Computed values

## clean (110)-oriented RuAl surface, surface Al atom (bonded to 6 Ru and 4 Al, and to I of the adsorbate; level with the adsorbate-free surface's top heavy atom) beside reacted SiH2I2 (split into SiH (on Ru), H (on Ru), I (on Ru) and I (on Al and Ru)), adsorbate coverage of 1.00 per nm²
RPBE ΔSCF on r2SCAN+rVV10 geometries results
remark: its lab check passed, but had no case like this; its calibration, in a metal, may not carry over; other products may be lower
Al 2p3/2 BE (vs. EF, one-point calibration to experiment): 72.42 eV

## hydroxylated (1-102) surface of α-Al2O3 with OH coverages of 4.1 nm⁻² (terminal) and 4.1 nm⁻² (bridging), surface Al atom (bonded to 6 O; 1.5 Å below the surface's top heavy atom; one of 5 alike)
HSE06 ΔSCF on r2SCAN+rVV10 geometries results
remark: its calibration, in a metal, may not carry over
binding energy Eb of the aluminum 2p3/2 level with respect to the vacuum level on a scale anchored to one measured peak: 79.13 eV